Within DFT (r2SCAN), Fe2Ru2Ir5 (C2/m) is found to have a states at the Fermi level per eV per atom of its element (Fe 3d) of 0.57, a states at the Fermi level per eV per atom of its element (Ru 4d) of 0.92 and a states at the Fermi level per eV per atom of its element (Ir 5d) of 0.66.
Within DFT (r2SCAN), TiMgSc (P4/nmm) is found to have a states at the Fermi level per eV per atom of its element (Sc 3d) of 0.91 and a states at the Fermi level per eV per atom of its element (Ti 3d) of 0.96.
Within DFT (r2SCAN), ScTi4Pt5 (P4/mmm) is found to have a states at the Fermi level per eV per atom of its element (Sc 3d) of 0.71, a states at the Fermi level per eV per atom of its element (Ti 3d) of 0.92 and a states at the Fermi level per eV per atom of its element (Pt 5d) of 0.22.
Ga$_{4}$Zn$_{2}$La (Cmmm) was studied in DFT (r2SCAN), where its states at the Fermi level per eV per atom of its element (La 5d) equals 0.52, its states at the Fermi level per eV per atom of its element (La 4f) equals 0.14, its states at the Fermi level per eV per atom of its element (Zn 3d) equals 0.013, its states at the Fermi level per eV per atom of its element (Ga 4s) equals 0.076 and its states at the Fermi level per eV per atom of its element (Ga 4p) equals 0.29.
Ga$_{2}$AgMg$_{5}$ (Pbam) was studied in DFT (r2SCAN), where its states at the Fermi level per eV per atom of its element (Ag 4d) equals 0.033, its states at the Fermi level per eV per atom of its element (Ga 4s) equals 0.072 and its states at the Fermi level per eV per atom of its element (Ga 4p) equals 0.66.
Within DFT (r2SCAN), AgCu$_{2}$NiSc$_{4}$ (R$\bar{3}$m) is found to have a states at the Fermi level per eV per atom of its element (Sc 3d) of 0.78, a states at the Fermi level per eV per atom of its element (Ni 3d) of 0.43, a states at the Fermi level per eV per atom of its element (Cu 3d) of 0.12 and a states at the Fermi level per eV per atom of its element (Ag 4d) of 0.069.
Within DFT (r2SCAN), TiCoPdZn (P4mm) is found to have a states at the Fermi level per eV per atom of its element (Ti 3d) of 0.65, a states at the Fermi level per eV per atom of its element (Co 3d) of 0.26, a states at the Fermi level per eV per atom of its element (Pd 4d) of 0.19 and a states at the Fermi level per eV per atom of its element (Zn 3d) of 0.009.
Bi$_{2}$SnHg (R$\bar{3}$m) was studied in r2SCAN+rVV10, where its states at the Fermi level per eV per atom of its element (Hg 5d) equals 0.032, its states at the Fermi level per eV per atom of its element (Sn 5s) equals 0.10, its states at the Fermi level per eV per atom of its element (Sn 5p) equals 0.28, its states at the Fermi level per eV per atom of its element (Bi 6s) equals 0.021 and its states at the Fermi level per eV per atom of its element (Bi 6p) equals 0.76.